Simulation summary

Sr2NiZn3Ga4 in P-4m2 was studied in r2SCAN meta-GGA, where its plasma frequency equals 5.25 eV, its rms Fermi velocity equals 6.69 ×10⁵ m/s, its resistivity times mean free path equals 12.6 ×10⁻¹⁶ Ω m², its lowest plasma frequency equals 3.65 eV, its highest plasma frequency equals 5.89 eV and its resistivity times mean free path along best axis equals 9.92 ×10⁻¹⁶ Ω m².

Within r2SCAN meta-GGA, monoclinic Mn2PtAu4 in C2/m, monoclinic is found to have a plasma frequency of 6.07 eV, a rms Fermi velocity of 8.64 ×10⁵ m/s, a resistivity times mean free path of 12.6 ×10⁻¹⁶ Ω m², a lowest plasma frequency of 5.84 eV, a highest plasma frequency of 6.41 eV and a resistivity times mean free path along best axis of 11.1 ×10⁻¹⁶ Ω m².

tetragonal Ni2AuGa in P4/mmm, tetragonal was studied in r2SCAN meta-GGA, where its plasma frequency equals 2.49 eV, its rms Fermi velocity equals 3.23 ×10⁵ m/s, its resistivity times mean free path equals 29.4 ×10⁻¹⁶ Ω m², its lowest plasma frequency equals 2.29 eV, its highest plasma frequency equals 2.83 eV and its resistivity times mean free path along best axis equals 24.7 ×10⁻¹⁶ Ω m².

orthorhombic YSc3Rh in Pmmn, orthorhombic was studied in r2SCAN meta-GGA, where its plasma frequency equals 2.58 eV, its rms Fermi velocity equals 2.51 ×10⁵ m/s, its resistivity times mean free path equals 19.4 ×10⁻¹⁶ Ω m², its lowest plasma frequency equals 1.80 eV, its highest plasma frequency equals 3.42 eV and its resistivity times mean free path along best axis equals 11.4 ×10⁻¹⁶ Ω m².